{"formula": "amorphous InGaZnO4 surface with OH at an areal density of 6.9 nm⁻²", "case": "surface O atom (bonded to H and Ga, and to Si of the adsorbate; 0.5 Å below the adsorbate-free surface's top heavy atom) beside intact adsorbed SiCl4, adsorbed at an areal density of 0.86/nm²", "xc": "r2SCAN+rVV10", "remark": "one small patch, and a learned potential made the glass; the surface is metastable, as it has a lower form; at best metastable, as a reacted form is lower", "bond distance R(O–H) [Å]": 0.97, "bond distance R(O–Ga) [Å]": 1.92, "O–Si(ads) bond length [Å]": 1.83}
{"formula": "hydroxylated (0001) slab of wurtzite ZnO (bridging OH: 5.6 nm⁻²)", "case": "surface O atom (bonded to H and Zn, and to Hf of the adsorbate; donating an H bond to O; 0.6 Å above the adsorbate-free surface's top heavy atom) beside the adsorbed product of the step O-H* + HfCl4 → O-HfCl3* + HCl, adsorbed at an areal density of 0.92/nm²", "xc": "r2SCAN+rVV10", "remark": "the slab has an unscreened polarization field; the product may have lower forms", "bond distance R(O–H) [Å]": 1.07, "bond distance R(O–Zn) [Å]": 1.97, "O–Hf(ads) bond length [Å]": 1.99, "d(H···O) of the donated H-bond [Å]": 1.41}
{"formula": "α-cristobalite SiO2(101) with 4.9 single silanols per nm²", "case": "surface O atom (bonded to H and Si, and to Hf of the adsorbate; level with the adsorbate-free surface's top heavy atom) beside the adsorbed product of the step O-Hf(NEtMe)3* + O3 → O-Hf(NEtMe)2(NMeCHMe-OOOH)* (earlier: Hf(NEtMe)4 binds at O-H and loses NEtMe as HNEtMe), coverage 0.61 per nm²", "xc": "r2SCAN+rVV10", "remark": "the product may have lower forms", "bond distance R(O–H) [Å]": 0.97, "bond distance R(O–Si) [Å]": 1.65, "O–Hf(ads) bond length [Å]": 2.49}
{"formula": "hydroxylated α-Al2O3(0001), with 15.3 bridging OH per nm²", "case": "surface O atom (bonded to H and 2 Al, and to Hf of the adsorbate; donating 2 H bonds to O; level with the adsorbate-free surface's top heavy atom) beside the adsorbed product of the step O-Hf(NEtMe)3* + H2O → O-Hf(NEtMe)2(OH)* + HNEtMe (earlier: Hf(NEtMe)4 binds at O-H and loses NEtMe as HNEtMe), coverage 0.73 per nm²", "xc": "r2SCAN+rVV10", "remark": "the product may have lower forms", "bond distance R(O–H) [Å]": 0.98, "shortest O–Al bond [Å]": 1.83, "d_max(O–Al) [Å]": 2.04, "O–Hf(ads) bond length [Å]": 2.34, "H···O length of the shortest donated hydrogen bond [Å]": 2.02}